Computed values

Formula & Space group & Case & Method & Remark & Result \\
\hline
rhombohedral CaBaSbBr & R-3m & neutral bromine-site vacancy, 32-atom supercell, referenced to the pure elements & r2SCAN meta-GGA & - & formation enthalpy 4.37 eV \\
hexagonal CuRh3 & P-6m2 & (11-20) surface, slab thickness = 8.0 Å & GGA-PBEsol & - & calculated VBM–CBM gap 0.00 eV \\
orthorhombic CrRuO4 & Cmmm & - & r2SCAN+rVV10 & doubtful & net spin moment 0.03 μB/atom \\
monoclinic Au6Pd2Hf & C2/m & (001) surface, slab thickness = 12.3 Å & GGA-PBEsol & - & WF 4.93 eV \\
MgCdS2 & Pna21 & (010) surface, 12.2 Å film & HSE12 & - & calculated VBM–CBM gap 3.86 eV \\
cubic CrInCs2I6 & Fm-3m & - & optPBE-vdW & not the ground state & largest atomic spin magnetic moment 3.042 μ_B \\
tetragonal Ru2Mg2P & P4/mbm & (100) surface, slab thickness = 9.0 Å & r2SCAN meta-GGA & - & surface energy γ 1.94 J/m2 \\
monoclinic Nb2TiZnO8 & P2 & neutral titanium-on-niobium antisite (4-fold site), periodic cell with 24 atoms & HSE06 hybrid DFT & doubtful: the cell's symmetry or starting geometry may have kept it from a lower structure & calculated largest energy gap near the Fermi level 3.310 eV; calculated gap between the highest occupied and lowest unoccupied levels 0.000 eV; largest atomic spin magnetic moment 0.269 μ_B \\
orthorhombic ordered Zr3Se0.5S1.5 & Amm2 & - & r2SCAN meta-GGA & - & ΔH_mix relative to Zr3Se2 (I4/mmm) and Zr3S2 (I4/mmm) 11.35 meV/atom \\
tetragonal Co2LaSiP & I4mm & - & r2SCAN meta-GGA & - & lowest zone-center optical phonon frequency (negative if imaginary) 145.0 cm^-1 \\
rhombohedral TaBiSn2O6 & R3 & antimony replacing tin (site 2 of 2), substituted fraction x = 1/8 & r2SCAN meta-GGA & - & calculated largest energy gap near the Fermi level 2.262 eV; calculated gap between the highest occupied and lowest unoccupied levels 0.000 eV \\
monoclinic Al2Ba3Ge4 & C2/m & (010) surface, slab thickness = 8.7 Å & GGA-PBEsol & - & surface energy γ 0.84 J/m2 \\